Simulation summary

CuSe₃Br (space group Pmna) was studied in Boltzmann equation in r2SCAN+rVV10, where its fraction of the phonon thermal conductivity carried by interband tunneling at 300 K (r2SCAN BTE) equals 13.28 %, its κL anisotropy (max/min) at 300 K from the r²SCAN phonon BTE equals 2.16, its minimum principal component of κph(300 K) from the BTE at the r²SCAN level equals 0.64 W/mK, its mean relative phonon linewidth at 300 K (BTE, r2SCAN) equals 3.84 % and its isotropic average of the lattice thermal conductivity tensor at 300 K (Boltzmann transport, r2SCAN meta-GGA) equals 1.04 W/mK.

Within r²SCAN, FeCo₂Sn₃ (space group Pmma) is found to have an average volume per atom of 17.5 Å3/atom.

Within r²SCAN, GdCdSn (space group P6₃/mmc) is found to have a calculated bandgap energy of 0.00 eV.

SrCaCd₄ (space group P6/mmm) was studied in r²SCAN, where its calculated bandgap energy equals 0.00 eV.

MgNi₃Si₂ (space group Imm2) was studied in PBEsol, where its D_calc equals 5.54 g cm⁻³, its signed distance to the hull of all other phases (positive above) equals 27 meV/atom and its density of states at the Fermi level equals 0.28 per eV per atom.

Sc₄CoNi₂ (space group I4/mmm) was studied in r²SCAN, where its D_calc equals 4.96 g cm⁻³, its signed distance to the hull of all other phases (positive above) equals 28 meV/atom, its atomisation energy per atom equals 4.65 eV/atom and its density of states at the Fermi level equals 0.61 per eV per atom.

Within r²SCAN, HfTiN (space group C2/m) is found to have a magnetic moment per atom of 0.00 μB per atom.

Within r2SCAN+rVV10, RbTlTiO₃ (space group Cmcm) is found to have a r2SCAN-BTE κl ∥ a at 300 K of 0.88 W/mK, a κ_lat,b (300 K, BTE, r2SCAN) of 0.53 W/mK, a c-axis phonon thermal conductivity κph at T = 300 K (Boltzmann transport equation, r²SCAN meta-GGA) of 2.88 W/mK, a r2SCAN BTE mean free path Λ50 at 50% thermal conductivity accumulation at 300 K of 2.0 nm, a directionally averaged lattice thermal conductivity κl at 300 K for a monoisotopic composition (Peierls–Boltzmann equation, r2SCAN) of 1.44 W/mK and a 4-phonon to total scattering rate ratio for heat-carrying modes (phonon BTE, r2SCAN, 300 K) of 17.0 %.

The (130) surface of Hf4AlC2 (space group Cmcm) was studied in r²SCAN, where its surface energy γ equals 1.95 J/m^2.

Within r2SCAN+rVV10, Lu₂AgHg (space group Fm-3m) is found to have an enthalpy of formation of -0.44 eV/atom.

Within a thermal average over PBEsol's bands (fitted to HSE06's), In₃AlO₆ (space group R-3) is found to have a hole transport effective mass m*σ from HSE06 bands of 3.907 m₀.

Within r2SCAN+rVV10, YPt₃Ge (space group P4mm) is found to have a D_calc of 13.50 g cm⁻³, a signed distance to the hull of all other phases (positive above) of 11 meV/atom, an atomisation energy per atom of 6.32 eV/atom and a density of states at the Fermi level of 0.42 per eV per atom.

Within r²SCAN, Zr₄Co₂In₃Sn₂ (space group P2/m) is found to have a bulk modulus K of 99 GPa.

Within HSE06, CuMg2InS4 (space group Pmn21) is found to have a calculated bandgap energy of 2.46 eV.

TiSn₉O₂₀ (space group C2/m) was studied in r2SCAN+rVV10, where its bulk modulus K equals 215 GPa.

Within r2SCAN+rVV10, AuGaTe₂ (space group Ibam) is found to have a magnetic moment per atom of 0.00 μB per atom.